Calculated properties

According to r²SCAN, Sr2Pd3CuSi4 in P-4m2, no. 115 has a 4d-projected electron count per Pd site in the occupied bands of 9.3, an EF-referenced center of mass of the occupied Pd 4d partial DOS of -3.97 eV, a 3d-projected electron count per Cu site in the occupied bands of 9.7, an EF-referenced center of mass of the occupied Cu 3d partial DOS of -3.39 eV, a 3p-projected electron count per Si site in the occupied bands of 3.1 and an EF-referenced center of mass of the occupied Si 3p partial DOS of -3.04 eV. According to r²SCAN, Tb3CuSiS7 in P63 has a 5d-projected electron count per Tb site in the occupied bands of 1.8, a 3d-projected electron count per Cu site in the occupied bands of 9.7, a Cu 3d-band center vs. VBM (occupied states) of -1.78 eV, a 3p-projected electron count per Si site in the occupied bands of 2.2, a 3p-projected electron count per S site in the occupied bands of 4.7 and a S 3p-band center vs. VBM (occupied states) of -2.79 eV. According to r²SCAN, Mg2SnNb2O8 in C2/c has a 2p-projected electron count per O site in the occupied bands of 5.0 and an O 2p-band center vs. VBM (occupied states) of -3.58 eV. According to r²SCAN, TiFeRhPt in I-4m2 has a 3d-projected electron count per Ti site in the occupied bands of 2.8, an EF-referenced center of mass of the occupied Ti 3d partial DOS of -2.39 eV, a 3d-projected electron count per Fe site in the occupied bands of 6.5, an EF-referenced center of mass of the occupied Fe 3d partial DOS of -3.08 eV, a 4d-projected electron count per Rh site in the occupied bands of 8.4 and an EF-referenced center of mass of the occupied Rh 4d partial DOS of -2.76 eV. According to r²SCAN, Li2PbGeSe2S2 in C2, no. 5 has a 4p-projected electron count per Se site in the occupied bands of 4.7, a Se 4p-band center vs. VBM (occupied states) of -1.77 eV, a 3p-projected electron count per S site in the occupied bands of 4.8 and a S 3p-band center vs. VBM (occupied states) of -2.24 eV. According to r²SCAN, Cu2MgSe2 in Pnnm, no. 58 has a 3d-projected electron count per Cu site in the occupied bands of 9.8, a Cu 3d-band center vs. VBM (occupied states) of -2.35 eV, a 4p-projected electron count per Se site in the occupied bands of 5.1 and a Se 4p-band center vs. VBM (occupied states) of -4.05 eV. At the r²SCAN level, Na2Ga2O2SeS in Pm, no. 6 shows a 4s-projected electron count per Ga site in the occupied bands of 0.7, a Ga 4s-band center vs. VBM (occupied states) of -6.08 eV, a 4p-projected electron count per Ga site in the occupied bands of 1.2, a Ga 4p-band center vs. VBM (occupied states) of -4.24 eV, a 2p-projected electron count per O site in the occupied bands of 5.1 and an O 2p-band center vs. VBM (occupied states) of -2.53 eV. According to r²SCAN, Ag8Au2Sn in C2/m, no. 12 has a 5p-projected electron count per Sn site in the occupied bands of 3.2 and an EF-referenced center of mass of the occupied Sn 5p partial DOS of -3.44 eV. According to r²SCAN, InGa5Sn in P4/mmm, no. 123 has a 4p-projected electron count per Ga site in the occupied bands of 1.8, an EF-referenced center of mass of the occupied Ga 4p partial DOS of -3.95 eV, a 5s-projected electron count per Sn site in the occupied bands of 1.4, an EF-referenced center of mass of the occupied Sn 5s partial DOS of -6.64 eV, a 5p-projected electron count per Sn site in the occupied bands of 2.3 and an EF-referenced center of mass of the occupied Sn 5p partial DOS of -3.35 eV. At the r²SCAN+rVV10 level, C11H11N5O7 in Cc, no. 9 shows a 2p-projected electron count per N site in the occupied bands of 2.4 and a N 2p-band center vs. VBM (occupied states) of -7.06 eV. At the r²SCAN level, VAsP in C2/m, no. 12 shows a 3d-projected electron count per V site in the occupied bands of 4.0, an EF-referenced center of mass of the occupied V 3d partial DOS of -2.09 eV, a 4s-projected electron count per As site in the occupied bands of 1.7, an EF-referenced center of mass of the occupied As 4s partial DOS of -11.12 eV, a 4p-projected electron count per As site in the occupied bands of 3.5 and an EF-referenced center of mass of the occupied As 4p partial DOS of -3.68 eV. According to r²SCAN, HfTi2Ga4 in I4/mmm, no. 139 has a 5d-projected electron count per Hf site in the occupied bands of 3.0, an EF-referenced center of mass of the occupied Hf 5d partial DOS of -1.95 eV, a 3d-projected electron count per Ti site in the occupied bands of 3.0, an EF-referenced center of mass of the occupied Ti 3d partial DOS of -1.49 eV, a 4s-projected electron count per Ga site in the occupied bands of 1.0 and an EF-referenced center of mass of the occupied Ga 4s partial DOS of -6.97 eV. According to r²SCAN+U, Li4FeAlO6 in C2 has a 3d-projected electron count per Fe site in the occupied bands of 5.6, a Fe 3d-band center vs. VBM (occupied states) of -5.29 eV, a 3p-projected electron count per Al site in the occupied bands of 0.6, an Al 3p-band center vs. VBM (occupied states) of -3.59 eV, a 2p-projected electron count per O site in the occupied bands of 5.1 and an O 2p-band center vs. VBM (occupied states) of -2.17 eV. At the r²SCAN level, Ti5CrGa2 in P-4m2, no. 115 shows a 3d-projected electron count per Ti site in the occupied bands of 2.9, an EF-referenced center of mass of the occupied Ti 3d partial DOS of -1.39 eV, a 3d-projected electron count per Cr site in the occupied bands of 5.0, an EF-referenced center of mass of the occupied Cr 3d partial DOS of -1.86 eV, a 4s-projected electron count per Ga site in the occupied bands of 1.2 and an EF-referenced center of mass of the occupied Ga 4s partial DOS of -7.04 eV. According to r²SCAN, Pd3GaSn2 in Cmcm, no. 63 has a 5s-projected electron count per Sn site in the occupied bands of 1.5, an EF-referenced center of mass of the occupied Sn 5s partial DOS of -7.34 eV, a 5p-projected electron count per Sn site in the occupied bands of 2.4 and an EF-referenced center of mass of the occupied Sn 5p partial DOS of -3.20 eV. According to r²SCAN, Rh5Ga4Sn in P4/mmm, no. 123 has a 4d-projected electron count per Rh site in the occupied bands of 8.4, an EF-referenced center of mass of the occupied Rh 4d partial DOS of -3.09 eV, a 4s-projected electron count per Ga site in the occupied bands of 1.0, an EF-referenced center of mass of the occupied Ga 4s partial DOS of -8.17 eV, a 4p-projected electron count per Ga site in the occupied bands of 2.0 and an EF-referenced center of mass of the occupied Ga 4p partial DOS of -4.84 eV. At the r²SCAN level, ZnInGa6 in P4/mmm, no. 123 shows a 3d-projected electron count per Zn site in the occupied bands of 10, an EF-referenced center of mass of the occupied Zn 3d partial DOS of -7.79 eV, a 5s-projected electron count per In site in the occupied bands of 1.1, an EF-referenced center of mass of the occupied In 5s partial DOS of -4.75 eV, a 5p-projected electron count per In site in the occupied bands of 1.7 and an EF-referenced center of mass of the occupied In 5p partial DOS of -4.70 eV. At the r²SCAN+U level, CaFe2NpO6 in P1 shows a 3d-projected electron count per Fe site in the occupied bands of 6.1, a Fe 3d-band center vs. VBM (occupied states) of -3.70 eV, a 6d-projected electron count per Np site in the occupied bands of 1.7, a Np 6d-band center vs. VBM (occupied states) of -5.05 eV, a 5f-projected electron count per Np site in the occupied bands of 3.6 and a Np 5f-band center vs. VBM (occupied states) of -2.76 eV. According to r²SCAN, CoRh4Ir4 in I4/mmm, no. 139 has a 3d-projected electron count per Co site in the occupied bands of 7.6, an EF-referenced center of mass of the occupied Co 3d partial DOS of -2.65 eV, a 4d-projected electron count per Rh site in the occupied bands of 8.2, an EF-referenced center of mass of the occupied Rh 4d partial DOS of -3.19 eV, a 5d-projected electron count per Ir site in the occupied bands of 7.8 and an EF-referenced center of mass of the occupied Ir 5d partial DOS of -3.85 eV. At the r²SCAN level, Ca2LaAl in P4mm shows a 5d-projected electron count per La site in the occupied bands of 2.5, an EF-referenced center of mass of the occupied La 5d partial DOS of -1.20 eV, a 4f-projected electron count per La site in the occupied bands of 0.1, an EF-referenced center of mass of the occupied La 4f partial DOS of -0.90 eV, a 3p-projected electron count per Al site in the occupied bands of 2.4 and an EF-referenced center of mass of the occupied Al 3p partial DOS of -1.44 eV. According to r²SCAN, Rh6IrPd in C2/m, no. 12 has a 4d-projected electron count per Rh site in the occupied bands of 8.1, an EF-referenced center of mass of the occupied Rh 4d partial DOS of -3.08 eV, a 5d-projected electron count per Ir site in the occupied bands of 7.8, an EF-referenced center of mass of the occupied Ir 5d partial DOS of -3.77 eV, a 4d-projected electron count per Pd site in the occupied bands of 9.1 and an EF-referenced center of mass of the occupied Pd 4d partial DOS of -3.45 eV. At the r²SCAN level, La3ZnSn2 in Pnma, no. 62 shows a 5d-projected electron count per La site in the occupied bands of 2.2, an EF-referenced center of mass of the occupied La 5d partial DOS of -1.50 eV, a 4f-projected electron count per La site in the occupied bands of 0.1, an EF-referenced center of mass of the occupied La 4f partial DOS of -1.14 eV, a 3d-projected electron count per Zn site in the occupied bands of 9.9 and an EF-referenced center of mass of the occupied Zn 3d partial DOS of -7.34 eV. According to r²SCAN, SbP4O12 in P2_1, no. 4 has a 5s-projected electron count per Sb site in the occupied bands of 1.4, a Sb 5s-band center vs. VBM (occupied states) of -7.26 eV, a 5p-projected electron count per Sb site in the occupied bands of 1.2, a Sb 5p-band center vs. VBM (occupied states) of -7.27 eV, a 3p-projected electron count per P site in the occupied bands of 1.0 and a P 3p-band center vs. VBM (occupied states) of -6.91 eV. At the r²SCAN level, TiNbAlC in P-6m2 shows a 2p-projected electron count per C site in the occupied bands of 3.2 and an EF-referenced center of mass of the occupied C 2p partial DOS of -4.03 eV.